Formula & Case & Theory & Remark & Result \\
\hline
reaction cyclo[CH(SiH2)CHCHCHCH]* → cyclo[CH(SiH)CHCHCHCH]* + H* on Si-terminated hexagonal MoSi2(10-11) & - & harmonic transition-state theory on RPBE//rev-vdW-DF2 & - & log10 of the forward rate constant in s⁻¹ (200 °C) 13.0; log10 of the forward rate constant in s⁻¹ (300 °C) 13.1; log10 of the forward rate constant in s⁻¹ (400 °C) 13.1; log10 of the backward rate constant in s⁻¹ (300 °C, per site at unit coverages) 7.5 \\
elementary step Al(CH3)2Br* + * → Al(CH3)2* + Br* on Mo(111) & - & harmonic transition-state theory on rev-vdW-DF2 & this method missed its lab check on barriers & log10 of the forward rate constant in s⁻¹ (200 °C) 10.3; log10 of the forward rate constant in s⁻¹ (300 °C) 10.6; log10 of the forward rate constant in s⁻¹ (400 °C) 10.9; log10 of the backward rate constant in s⁻¹ (300 °C, per site at unit coverages) 8.1; log10 of the reaction probability per collision from the gas (300 °C) 0.0 \\
reaction Ir(acac)3* → Ir(CH3C(O)CC(CH3)O)(acac)2* + H* on Ir(111) precovered with 15.5 Si per nm² & 1.61 nm² cell, acac: acetylacetonate & harmonic transition-state theory on rev-vdW-DF2 & this method missed its lab check on clean surfaces' barriers & log10 of the forward rate constant in s⁻¹ (200 °C) 5.8; log10 of the forward rate constant in s⁻¹ (300 °C) 6.6; log10 of the forward rate constant in s⁻¹ (400 °C) 7.2; log10 of the reaction probability per collision from the gas (300 °C) -6.8 \\
elementary step CF2O* + * → CF2* + O* on Rh(111) & - & harmonic transition-state theory on optB88-vdW//rev-vdW-DF2 & the same calculation in rev-vdW-DF2 missed its lab check on barriers & log10 of the forward rate constant in s⁻¹ (200 °C) 3.3; log10 of the forward rate constant in s⁻¹ (300 °C) 5.0; log10 of the forward rate constant in s⁻¹ (400 °C) 6.3; log10 of the backward rate constant in s⁻¹ (300 °C, per site at unit coverages) 3.9; log10 of the reaction probability per collision from the gas (300 °C) -7.0 \\
reaction of Al(CH3CH(CH2)CH3)3I* with TaI4* to form Al(CH3CH(CH2)CH3)2I* and Ta(CH3CH(CH2)CH3)I4* on aluminum-terminated Al3Ta(110) & - & harmonic transition-state theory on optB88-vdW//rev-vdW-DF2 & the same calculation in rev-vdW-DF2 missed its lab check on barriers; a lower path, on which other bonds change too, may exist; further bonds break past the saddle & log10 of the forward rate constant in s⁻¹ (200 °C, per site at unit coverages) -12.3; log10 of the forward rate constant in s⁻¹ (300 °C, per site at unit coverages) -8.1; log10 of the forward rate constant in s⁻¹ (400 °C, per site at unit coverages) -5.0; log10 of the backward rate constant in s⁻¹ (300 °C, per site at unit coverages) 0.4 \\
the reaction cyclo[CH2CH2CHCHCH]* → CpH* + H* on Si/Ti-terminated C54-TiSi2(131) (axes a < b < c) & - & harmonic transition-state theory on r2SCAN+rVV10//rev-vdW-DF2 & the same calculation in rev-vdW-DF2 missed its lab check on barriers & log10 of the forward rate constant in s⁻¹ (200 °C) 9.0; log10 of the forward rate constant in s⁻¹ (300 °C) 9.7; log10 of the forward rate constant in s⁻¹ (400 °C) 10.2; log10 of the backward rate constant in s⁻¹ (300 °C, per site at unit coverages) 10.4 \\
elementary step CH2C(CH)O* + * → CH2C(C)O* + H* on Ru(0001) & - & harmonic transition-state theory on RPBE//rev-vdW-DF2 & - & log10 of the forward rate constant in s⁻¹ (200 °C) 9.7; log10 of the forward rate constant in s⁻¹ (300 °C) 10.3; log10 of the forward rate constant in s⁻¹ (400 °C) 10.8; log10 of the backward rate constant in s⁻¹ (300 °C, per site at unit coverages) 7.7 \\
reaction CoCl* → Co* + Cl* on Si-terminated CoSi2(111) precovered with 2.7 Co per nm² & 1.12 nm² surface supercell & harmonic transition-state theory on r2SCAN+rVV10//rev-vdW-DF2 & the same calculation in rev-vdW-DF2 missed its lab check on clean surfaces' barriers; may include the slab's own magnetism; the program warned about an electronic state & log10 of the forward rate constant in s⁻¹ (200 °C) 10.7; log10 of the forward rate constant in s⁻¹ (300 °C) 11.2; log10 of the forward rate constant in s⁻¹ (400 °C) 11.5; log10 of the backward rate constant in s⁻¹ (300 °C, per site at unit coverages) 13.1 \\
bond cleavage in MoNCl3* yielding MoNCl2* and Cl* on the Mo/N-terminated (001) facet of β-phase Mo2N & - & harmonic transition-state theory on r2SCAN+rVV10//rev-vdW-DF2 & the same calculation in rev-vdW-DF2 missed its lab check on barriers & log10 of the forward rate constant in s⁻¹ (200 °C) 10.9; log10 of the forward rate constant in s⁻¹ (300 °C) 11.2; log10 of the forward rate constant in s⁻¹ (400 °C) 11.5; log10 of the backward rate constant in s⁻¹ (300 °C, per site at unit coverages) 12.3 \\
CH2OH_ads → HCHO_ads + H_ads on silicon-terminated NiSi2(111) & - & harmonic transition-state theory on r2SCAN+rVV10//rev-vdW-DF2 & the same calculation in rev-vdW-DF2 missed its lab check on barriers & log10 of the forward rate constant in s⁻¹ (200 °C) 2.0; log10 of the forward rate constant in s⁻¹ (300 °C) 3.7; log10 of the forward rate constant in s⁻¹ (400 °C) 4.9; log10 of the backward rate constant in s⁻¹ (300 °C, per site at unit coverages) 1.4 \\
surface reaction TiF2_ads + H_ads → TiF_ads + HF_ads on Al-terminated Al3Ti(110) & - & harmonic transition-state theory on r2SCAN+rVV10//rev-vdW-DF2 & the same calculation in rev-vdW-DF2 missed its lab check on barriers; the saddle is only one stage's, and another may be higher; DFT didn't follow the whole path & log10 of the forward rate constant in s⁻¹ (200 °C, per site at unit coverages) -10.1; log10 of the forward rate constant in s⁻¹ (300 °C, per site at unit coverages) -5.8; log10 of the forward rate constant in s⁻¹ (400 °C, per site at unit coverages) -2.8; log10 of the backward rate constant in s⁻¹ (300 °C, per site at unit coverages) 9.5 \\
NH2N_ad → NH2_ad + N_ad on TiN(100) (mixed N and Ti termination) & - & harmonic transition-state theory on RPBE//rev-vdW-DF2 & - & log10 of the forward rate constant in s⁻¹ (200 °C) 0.7; log10 of the forward rate constant in s⁻¹ (300 °C) 2.8; log10 of the forward rate constant in s⁻¹ (400 °C) 4.3; log10 of the backward rate constant in s⁻¹ (300 °C, per site at unit coverages) -1.5 \\
reaction Co(iPr-dad)2* → Co(CH3CH(CH3)NCHCNCH(CH3)CH3)(iPr-dad)* + H* on Co/Si-terminated CoSi(100) & iPr-dad: 1,4-diisopropyl-1,4-diazabutadiene & harmonic transition-state theory on optB88-vdW//rev-vdW-DF2 & the same calculation in rev-vdW-DF2 missed its lab check on barriers; an adsorbed state has a lower form, perhaps behind a barrier & log10 of the forward rate constant in s⁻¹ (200 °C) 7.3; log10 of the forward rate constant in s⁻¹ (300 °C) 8.7; log10 of the forward rate constant in s⁻¹ (400 °C) 9.6 \\
the reaction SiIOCH3* → CH3O* + SiI* on Si-terminated NbSi2(10-12) & - & harmonic transition-state theory on optB88-vdW//rev-vdW-DF2 & the same calculation in rev-vdW-DF2 missed its lab check on barriers; the surface itself rearranges; the barrier may be too low, as DFT didn't follow the whole path & log10 of the forward rate constant in s⁻¹ (200 °C) 11.6; log10 of the forward rate constant in s⁻¹ (300 °C) 11.8; log10 of the forward rate constant in s⁻¹ (400 °C) 11.9 \\
elementary step AlH(CH3)2* + ScBr3* → AlH(CH3)2Br* + ScBr2* on Al/Sc-terminated Al3Sc(111) & - & harmonic transition-state theory on RPBE//rev-vdW-DF2 & the saddle is only one stage's, and another may be higher; DFT didn't follow the whole path & log10 of the forward rate constant in s⁻¹ (200 °C, per site at unit coverages) 2.8; log10 of the forward rate constant in s⁻¹ (300 °C, per site at unit coverages) 4.4; log10 of the forward rate constant in s⁻¹ (400 °C, per site at unit coverages) 5.6; log10 of the backward rate constant in s⁻¹ (300 °C, per site at unit coverages) 11.0 \\
bond-breaking step that turns adsorbed Hf(NH2)Cl4 into adsorbed Hf(NH)Cl4 plus hydrogen adatom on Hf/N-terminated HfN(100) & - & harmonic transition-state theory on optB88-vdW//rev-vdW-DF2 & the same calculation in rev-vdW-DF2 missed its lab check on barriers; the program warned about an electronic state & log10 of the forward rate constant in s⁻¹ (200 °C) -0.9; log10 of the forward rate constant in s⁻¹ (300 °C) 1.5; log10 of the forward rate constant in s⁻¹ (400 °C) 3.1; log10 of the backward rate constant in s⁻¹ (300 °C, per site at unit coverages) -3.2 \\
SiCl(CH3)2(a) → SiClCH3(a) + CH3(a) on the copper (111) surface & - & harmonic transition-state theory on RPBE//rev-vdW-DF2 & - & log10 of the forward rate constant in s⁻¹ (200 °C) -1.0; log10 of the forward rate constant in s⁻¹ (300 °C) 1.3; log10 of the forward rate constant in s⁻¹ (400 °C) 3.0; log10 of the backward rate constant in s⁻¹ (300 °C, per site at unit coverages) 8.9 \\
bond-breaking step that turns adsorbed CH3NH2 into adsorbed CH3NH plus hydrogen adatom on Al/Ir-terminated IrAl(110) & - & harmonic transition-state theory on RPBE//rev-vdW-DF2 & - & log10 of the forward rate constant in s⁻¹ (200 °C) 4.6; log10 of the forward rate constant in s⁻¹ (300 °C) 6.1; log10 of the forward rate constant in s⁻¹ (400 °C) 7.2; log10 of the backward rate constant in s⁻¹ (300 °C, per site at unit coverages) 5.1; log10 of the reaction probability per collision from the gas (300 °C) -7.0 \\
the reaction Ru(chd)(CO)* → Ru(chd)* + CO* on Al-terminated RuAl(100) & chd: 1,3-cyclohexadiene & harmonic transition-state theory on rev-vdW-DF2 & this method missed its lab check on barriers; the saddle has no imaginary mode on a rigid slab & log10 of the forward rate constant in s⁻¹ (200 °C) -4.6; log10 of the forward rate constant in s⁻¹ (300 °C) -1.6; log10 of the forward rate constant in s⁻¹ (400 °C) 0.4; log10 of the backward rate constant in s⁻¹ (300 °C, per site at unit coverages) 7.4 \\
SiOC(CH3)(CHC(CH3)(O))_ad → acac_ad + Si_ad on cobalt (0001) & acac: acetylacetonate & harmonic transition-state theory on RPBE//rev-vdW-DF2 & - & log10 of the forward rate constant in s⁻¹ (200 °C) 3.8; log10 of the forward rate constant in s⁻¹ (300 °C) 5.3; log10 of the forward rate constant in s⁻¹ (400 °C) 6.4; log10 of the backward rate constant in s⁻¹ (300 °C, per site at unit coverages) 9.2 \\
reaction Al(CH3CH(CH2)CH3)2(dmap)* → Al(CH3CH(CH2)CH3)2* + dmap* on Al/Ni-terminated NiAl(110) & dmap: 1-dimethylamino-2-propoxide & harmonic transition-state theory on optB88-vdW//rev-vdW-DF2 & the same calculation in rev-vdW-DF2 missed its lab check on barriers; only an estimate, as no saddle converged & log10 of the forward rate constant in s⁻¹ (200 °C) 4.4; log10 of the forward rate constant in s⁻¹ (300 °C) 6.0; log10 of the forward rate constant in s⁻¹ (400 °C) 7.1; log10 of the backward rate constant in s⁻¹ (300 °C, per site at unit coverages) 8.5; log10 of the reaction probability per collision from the gas (300 °C) 0.0 \\
Al(CH3)Cl(ads) → AlCl(ads) + CH3(ads) on mixed-terminated (Al/Rh) RhAl(110) & - & harmonic transition-state theory on optB88-vdW//rev-vdW-DF2 & the same calculation in rev-vdW-DF2 missed its lab check on barriers & log10 of the forward rate constant in s⁻¹ (200 °C) 6.5; log10 of the forward rate constant in s⁻¹ (300 °C) 7.4; log10 of the forward rate constant in s⁻¹ (400 °C) 8.0; log10 of the backward rate constant in s⁻¹ (300 °C, per site at unit coverages) 9.3 \\
HCN* → CH* + N* on Si-terminated TiSi(210) (b < c < a) & - & harmonic transition-state theory on optB88-vdW//rev-vdW-DF2 & the same calculation in rev-vdW-DF2 missed its lab check on barriers & log10 of the forward rate constant in s⁻¹ (200 °C) 4.4; log10 of the forward rate constant in s⁻¹ (300 °C) 5.9; log10 of the forward rate constant in s⁻¹ (400 °C) 7.0; log10 of the backward rate constant in s⁻¹ (300 °C, per site at unit coverages) -0.5; log10 of the reaction probability per collision from the gas (300 °C) 0.0 \\
reaction Al(CH3CH(CH2)CH3)* → Al* + CH3CH(CH2)CH3* on Al-terminated γ-TiAl(110) & - & harmonic transition-state theory on rev-vdW-DF2 & this method missed its lab check on barriers & log10 of the forward rate constant in s⁻¹ (200 °C) -0.1; log10 of the forward rate constant in s⁻¹ (300 °C) 2.2; log10 of the forward rate constant in s⁻¹ (400 °C) 3.8; log10 of the backward rate constant in s⁻¹ (300 °C, per site at unit coverages) 11.2 \\